At the rev-vdW-DF2 level, NbWMo (P3m1) shows a V/N of 16.5 A^3/atom.

At the SOGGA level, RaBaSe2 (R-3m) (remark: without LO-TO splitting) shows a highest-frequency Γ mode without LO–TO splitting of 132 1/cm.

At the PET-OMAD-S (machine-learned potential) level, Sc2MoAl2Ga (C2/m) shows a polycrystalline transverse sound velocity of 3.286 km/s and an elastic-constant Debye temperature T_D of 419.9 K.

At the LDA level, ordered MoOI0.5Br1.5 (P1) (remark: doubtful) shows an enthalpy of formation of -1.64 eV atom⁻¹.

According to r2SCAN, MgHg2SSe2 (Cmc21) has a lowest q = 0 optical phonon frequency ν_opt (minus sign if imaginary) of 22.62 1/cm.

At the PBEsol level, Mg2HgS3 (Cc) shows an enthalpy of formation of -1.01 eV atom⁻¹.

According to r2SCAN, BeCdHgS3 (P3m1) has a V/N of 21.7 A^3/atom.

At the r2SCAN level, ordered TiPtGe0.5Si0.5 (P-4m2) (-1.2% equibiaxial strain in (001)) shows a strain energy of 3.475 meV atom⁻¹ and a ⟨σ_∥⟩ (tension positive) of -2.595 GPa.

At the HSE06 level, CdSnGe2P4 (I-4) shows a N(E) within ~0.2 eV of E_F of 0.248 states/eV per atom.

At the vdW-DF3-opt1 level, CdAu2Al (Cm) shows a N(E) within ~0.2 eV of E_F of 0.259 states/eV per atom and a ⟨v_F⟩ of 10.38 10⁵ m/s.

According to r2SCAN, RhSi2 (Fm-3m) has a ρ_calc of 5.881 g cm⁻³, an average nearest-neighbor distance ⟨d_NN⟩ of 2.443 Å, a lattice parameter a of 5.643 Å and an avg. NN distance at the Rh site (8 neighbors) of 2.443 Å.

According to HSEsol, In5NP2As2 (R3m) (under 3 GPa) has a V/N of 23.0 A^3/atom.

According to optPBE-vdW, ordered ZnS0.6Se0.2Te0.2 (R3m) (remark: doubtful: it includes the strain energy of another functional's geometry) has an enthalpy of formation of -0.74 eV atom⁻¹.

According to PET-OMAD-S (machine-learned potential), Ir2Ag (I4/mmm) has an enthalpy of formation of 0.23 eV atom⁻¹.

According to SCAN, Ti2C (dititanium carbide) (P4_2/mnm) has a N(E) within ~0.2 eV of E_F of 0.616 states/eV per atom.

According to HSE06, ScInO3 (P6_3/mmc) has a lowest q = 0 optical phonon frequency ν_opt (minus sign if imaginary) of -96.86 1/cm.

At the HSE06 level, ordered Cd0.2Zn0.8Se (I-4m2) (lattice parameters set to MgZn4Se5 values) shows an average nearest-neighbor distance ⟨d_NN⟩ of 2.475 Å and an avg. NN distance at the Cd site (4 neighbors) of 2.617 Å.

According to LDA, Sc3NiPt2 (P-3m1) has a N(E) within ~0.4 eV of E_F of 0.656 states/eV per atom and a formation energy referenced to the Pm-3m phases of ScNi and ScPt of -13.36 meV atom⁻¹.

At the PBEsol level, LaTa2Ru3 (P4/mmm) shows a ρλ perpendicular to the c-axis of 11.65 10⁻¹⁶ Ω m², a bulk resistivity × MFP, c direction of 12.62 10⁻¹⁶ Ω m², an isotropic Poisson ratio (VRH) of 0.319, a polycrystalline P-wave velocity of 4.635 km/s, a polycrystalline transverse sound velocity of 2.388 km/s and an elastic-constant Debye temperature T_D of 306.7 K.

At the vdW-DF-cx level, YAuAg (Cmcm) shows a V/N of 20.9 A^3/atom.

According to HSE12, AcSCl (F-43m) (+0.5% equibiaxial strain in (111)) (remark: without LO-TO splitting) has a highest-frequency Γ mode without LO–TO splitting of 222 1/cm.

At the r2SCAN level, HfTiVN3 (P3m1) (-0.8% biaxial strain in the (0001) plane) shows a lattice parameter a of 3.042 Å, a c-axis lattice parameter of 7.386 Å, a ρ_calc of 8.960 g cm⁻³, an average nearest-neighbor distance ⟨d_NN⟩ of 2.126 Å, a shortest Hf–neighbor distance in the first coordination shell of 2.186 Å and a longest Hf bond length in the first coordination shell of 2.210 Å.

At the HSE06 level, Ba2Lu2O5 (P4/mmm) (under 4 GPa) shows a theoretical smallest valence-to-conduction band gap at the same k-point of 3.510 eV.

According to GAM, CsRb2BiF6 (R3) has an enthalpy of formation of -2.72 eV atom⁻¹.